{"formula": "TiNiCu4Al2", "sg": "Pmmm", "case": "Ge substituting for Al (next to 2 Al, 8 Cu and 2 Ti), under +1% of biaxial strain in the (010) plane ({100} on the underlying tetragonal axes), 25% Ge", "xc": "GGA-PBEsol", "unit-cell edge length a [angstrom]": 3.491, "b-axis length [angstrom]": 5.305, "c-axis lattice parameter [angstrom]": 5.533, "mean dopant–neighbour distance over the 12 closest atoms [angstrom]": 2.671, "ΔV_atom/V_atom [%]": 0.850}
{"formula": "Mg4Ag3In", "sg": "P4/mmm", "case": "Cd substituting for In, 1 in 4", "xc": "OFR2", "remark": "doubtful: it includes the strain energy of another functional's geometry", "substitutional energy [eV]": -0.07}
{"formula": "LaPdMnGe2", "sg": "I-4m2", "case": "(100) surface, 8.5 Å film", "xc": "HISS", "computed E_g [eV]": 0.00}
{"formula": "(11-20)-oriented BaVRuO6 surface", "sg": "P312", "case": "5.1 Å film", "xc": "r²SCAN", "remark": "not the ground state", "largest atomic spin magnetic moment [μB]": 0.467}
{"formula": "La2Rh4NiAs3", "sg": "C222", "case": "Au substituting for Rh (site 2 of 3), 1 in 12", "xc": "SevenNet-0 (machine-learned potential)", "remark": "doubtful: it relaxed to a cell whose proportions differ from the given one's by over 8%", "substitutional energy [eV]": 1.02}
{"formula": "Sc2MoGa5", "sg": "I4mm", "xc": "GGA-PBEsol", "formation energy per atom [eV per atom]": -0.45}
{"formula": "RuIrO4", "sg": "Cmmm", "xc": "SevenNet-l3i5 (machine-learned potential)", "remark": "without LO-TO splitting", "maximum zone-center phonon frequency (no LO-TO splitting) [1/cm]": 628}
{"formula": "La8P4Se2S", "sg": "C2/m", "xc": "r²SCAN", "mean interatomic distance between sulfur and its 6 nearest neighbouring atoms [angstrom]": 3.041, "mean interatomic distance between selenium and its 6 nearest neighbouring atoms [angstrom]": 3.017}
{"formula": "tritin tetroxide", "sg": "P21/c", "case": "Si substituting for Sn (3-fold site), 1 in 12", "xc": "PET-OMat-S (machine-learned potential)", "remark": "doubtful: it includes the strain energy of another functional's geometry", "substitutional energy [eV]": -0.61}
{"formula": "(010)-oriented Y2GeAs surface", "sg": "Cmcm", "case": "11.1 Å film", "xc": "GGA-PBEsol", "near-Fermi-level density of states (DOS, window half-width ≈ 0.2 eV) [states/eV per atom]": 0.482}
{"formula": "(100)-oriented Ba6Au2Al surface", "sg": "Fmmm", "case": "11.4 Å film", "xc": "HISS", "near-Fermi-level density of states (DOS, window half-width ≈ 0.2 eV) [states/eV per atom]": 0.798}
{"formula": "CuInCr4Se8", "sg": "I-4m2", "case": "Cl substituting for Se (next to 3 Cr and 1 Cu), 1 in 16", "xc": "HSE", "M_tot per cell [μB]": 24.88, "largest atomic spin magnetic moment [μB]": 3.328}
{"formula": "LaRhAsO", "sg": "P4/nmm", "case": "Si substituting for As, 1 in 8", "xc": "r²SCAN", "near-Fermi-level density of states (DOS, window half-width ≈ 0.4 eV) [states/eV per atom]": 0.400}
{"formula": "CuCd2GaTe2S2", "sg": "C2", "xc": "HSE12s", "remark": "doubtful: it includes the strain energy of another functional's geometry", "ΔE_mix vs. I-42m CuCd2GaTe4 and I-42m CuCd2GaS4 [meV/atom]": 29.78}
{"formula": "Ta7BiGa4C4", "sg": "P-3m1", "case": "far pair", "xc": "r²SCAN", "near-Fermi-level density of states (DOS, window half-width ≈ 0.4 eV) [states/eV per atom]": 0.377}
{"formula": "Sc4AuZn3", "sg": "P4/mmm", "case": "Mg substituting for Zn (site 3 of 3), 1 in 12", "xc": "r²SCAN", "substitutional energy [eV]": 0.84}